First-principles data

ilmenite-type magnesium metatitanate was studied in GW (G0W0 from PBEsol), where its computed Eg equals 5.77 eV. In experiments on MgTiO3 (R-3), the band gap is 3.7 eV (geikielite).
Within r²SCAN, CdMnO2 (R-3m, rhombohedral) is found to have a largest atomic spin magnetic moment of 4.509 Bohr magnetons.
Within revPBE, ordered Mg0.5Zn0.5O (P3m1, trigonal) (under biaxial strain of +3% in the (0001) plane) is found to have a mean atomic volume of 12.8 Å³/atom.
Within PET-OMat-S (machine-learned potential), CN2NbTa2 (P-6m2, hexagonal) is found to have a modulus of rigidity (Hill average) of 195.2 GPa, a VRH Young's modulus of 484.4 GPa, an elastic stiffness constant C11 of 558.2 GPa, an elastic stiffness constant C12 of 166.1 GPa, an elastic stiffness constant C13 of 163.1 GPa and an elastic stiffness constant C33 of 723.4 GPa.
Within PBEsol, RhNiAl2 (P4/mmm) (+2.4% uniaxial strain along [001], other dimensions held) is found to have an average DOS within approximately ±0.2 eV of the Fermi level of 0.421 states/eV per atom, an average electron speed at the Fermi level of 4.701 10⁵ m/s, an E(ε) − E(0) of 5.163 meV per atom and a uniaxial stress (tension positive) of 5.399 GPa.
Within PBEsol, SnSi3 (Fmm2) (-0.75% biaxial strain in the (010) plane) is found to have a minimum optical phonon frequency ω_min at the Γ point (imaginary modes negative) of 84.96 cm^-1.
Within LDA, MoTaN2 (P-6m2) is found to have a formation enthalpy of -0.97 eV atom⁻¹.
CdCl8Li6 (Fm-3m, cubic) was studied in LDA, where its computed Eg equals 4.01 eV.
A nanosheet of lead monoxide (uniaxial strain εxx = +0.5%, x ∥ shortest lattice vector) was studied in PBE, where its electron affinity (EA) equals 2.02 eV.
Within PBEsol, HfMo3N4 (C2/m, monoclinic) is found to have a formation enthalpy of -1.10 eV atom⁻¹.
Within LDA, LiNaO6TaV (R3, rhombohedral) (under biaxial strain of -1.2% in the (11-20) plane) is found to have an electron effective mass m* of 1.95 m_0.
Within PBE, AlLiO6Ti2 (Pmm2, orthorhombic) (at 6 GPa) (remark: doubtful) is found to have an electron effective mass m* of 4.10 m_0.
Within MACE-MPA-0 (machine-learned potential), GeNi3PtSi3 (Pm, monoclinic) (under biaxial strain of +2.4% in the (001) plane, other dimensions fixed) is found to have an E(ε) − E(0) of 15.92 meV per atom and an average of the two in-plane principal stresses (tension taken as positive) of 7.461 GPa.
A sheet of SnPtTe4 was studied in PBEsol, where its work function φ equals 4.73 eV.
ordered Sn0.1Si0.4Ge0.5 (I-4m2, tetragonal) (under biaxial strain of -2.4% in the (001) plane) was studied in PET-OMat-S (machine-learned potential) (remark: without LO-TO splitting), where its highest-frequency Γ mode without LO–TO splitting equals 401 cm^-1.
As4Ga3In3Sb2 (Cm, monoclinic) was studied in PET-MAD-S 1.6+D3(BJ) (machine-learned potential), where its mean atomic volume equals 27.1 Å³/atom.
AlAs5In6Sb2 (Cm, monoclinic) (uniaxial strain ε = -0.5% along [010]) was studied in PBEsol, where its mean atomic volume equals 29.0 Å³/atom.
Pb4SnS2Te3 (C2/m) (+0.5% biaxial strain in the (001) plane) was studied in PBEsol, where its longest Te bond length in the first coordination shell equals 3.275 Å and its lattice strain Δd/d0 of the (001) planes equals -0.311 %.
BiRuTi2O6 (R3) was studied in PBE, where its mean atomic volume equals 11.7 Å³/atom.
CoPt (Pm-3m, cubic) was studied in LDA, where its total magnetic moment per atom equals 1.02 μB per atom. Experimentally, CoPt (L1_0, P4/mmm) has a saturation moment per atom of 0.95 μB (sample only partially ordered, neutron diffraction).
TlInV2O6 (R-3) (R-3 order with 0% unlike pairs) was studied in PBE0 (remark: doubtful: it includes the strain energy of another functional's geometry), where its ΔE relative to the R3 configuration equals 18.44 meV per atom.
ordered InTe0.25Se0.25S0.5 (P3m1, trigonal) (ordered, space group P3m1, 12% unlike pairs) was studied in PET-OMat-S+D3(BJ) (machine-learned potential), where its formation enthalpy equals -0.47 eV atom⁻¹.
Within PBEsol, Ni2GeO4 (Fd-3m) (+0.75% biaxial strain in the (001) plane) is found to have a total magnetic moment per atom of 0.57 μB per atom.
Hf2N4Si (Cc, monoclinic) was studied in PET-OMat-S (machine-learned potential), where its modulus of rigidity (Hill average) equals 77.05 GPa, its VRH Young's modulus equals 198.8 GPa, its Hill-averaged Poisson ratio equals 0.290, its vL (polycrystal) equals 5.431 km/s, its aggregate shear-wave velocity VS equals 2.952 km/s and its elastic-constant Debye temperature TD equals 430.3 K.
BiGe2Sb3Se8 (R3m, rhombohedral) was studied in TPSS (remark: doubtful: it includes the strain energy of another functional's geometry), where its formation enthalpy equals -0.28 eV atom⁻¹.
Within Stillinger-Weber (force field), Hg6SSe4Te (P3m1) is found to have a modulus of rigidity (Hill average) of 17.74 GPa, a VRH Young's modulus of 47.69 GPa, an elastic stiffness constant C11 of 74.23 GPa, an elastic stiffness constant C12 of 40.00 GPa, an elastic stiffness constant C13 of 37.30 GPa and an elastic stiffness constant C33 of 82.14 GPa.
NbO6SnSr2 (P4/mmm, tetragonal) was studied in SevenNet-0 (machine-learned potential), where its elastic stiffness constant C44 equals 52.73 GPa, its Hill-averaged Poisson ratio equals 0.286, its vL (polycrystal) equals 6.375 km/s, its aggregate shear-wave velocity VS equals 3.487 km/s and its elastic-constant Debye temperature TD equals 480.8 K.
B2CoFe2Pt (Cm, monoclinic) was studied in SevenNet-0 (machine-learned potential), where its formation enthalpy equals -0.24 eV atom⁻¹.
Within PBEsol, ordered SrZr0.5Ti0.5O3 (P4/mmm, tetragonal) is found to have a computed Eg of 2.29 eV.
Within MACE-MPA-0 (machine-learned potential), Mn2Ni3Pt3 (Pmmm, orthorhombic) is found to have a minimum optical phonon frequency ω_min at the Γ point (imaginary modes negative) of 96.48 cm^-1.
CMoNbSi (P3m1, trigonal) (in the WMoCSi lattice) was studied in PBEsol, where its basal-plane ρλ equals 11.24 10⁻¹⁶ Ω m² and its ρλ along the c-axis equals 9.904 10⁻¹⁶ Ω m².
Within PBEsol, collapsed tetragonal As2Fe2La (I4/mmm, tetragonal) is found to have an average DOS within approximately ±0.2 eV of the Fermi level of 0.727 states/eV per atom, a modulus of rigidity (Hill average) of 63.27 GPa, a VRH Young's modulus of 160.4 GPa, an elastic stiffness constant C11 of 246.1 GPa, an elastic stiffness constant C12 of 87.54 GPa and an elastic stiffness constant C13 of 96.23 GPa.